Calculations on an O atom (bonded to 4 In and 1 Ga; to 3 In and 1 Ga without the defect; 3.42 Å from the defect) at interstitial H (charge -1; as H on metal; nearest metals Zn at 1.6 Å, Zn at 1.7 Å, In at 2.6 Å, In at 2.7 Å and In at 3.5 Å) in amorphous In-Ga-Zn oxide (In:Ga:Zn = 3:1:1) with LAK on r2SCAN geometries (remark: such values missed their lab check; a learned potential made the glass; usually not the lowest form at this charge; includes a lasting rearrangement of the glass; the sign means little, as η is near 1) yield a ¹⁷O QCC (C_Q) of 2.16 MHz.